First-principles data

According to r2SCAN+U, of the electrons alone, at long wavelengths, V2Mo3O14 (Pmn21) has a Δn of 0.552 and a refractive index of 2.307.
At the r2SCANh, of the electrons alone, at long wavelengths level, ZnAsP (No. 33) shows a Δn of 0.118 and a refractive index of 2.971.
According to r2SCAN, of the electrons alone, at long wavelengths, ordered Ba0.75Sr0.25ZrO3 (No. 137) has a Δn of 0.012 and a refractive index of 2.105.
At the r2SCAN, of the electrons alone, at long wavelengths level, MgSc(CN2)N (No. 160) shows a Δn of 0.233 and a refractive index of 2.200.
At the r2SCAN+U, of the electrons alone, at long wavelengths level, WMoO6 (P21/c) shows a Δn of 0.370 and a refractive index of 2.314.
At the r2SCAN, of the electrons alone, at long wavelengths level, orthorhombic MgSiN2 (No. 33) shows a Δn of 0.030 and a refractive index of 2.018.
At the HSE06, of the electrons alone, at long wavelengths level, three-layer Aurivillius La2Bi2Ti3O12 shows a Δn of 0.064 and a refractive index of 2.316.
According to r2SCAN, of the electrons alone, at long wavelengths, Li3MgZrNb3W4O24 (No. 3) has a Δn of 0.210 and a refractive index of 2.123.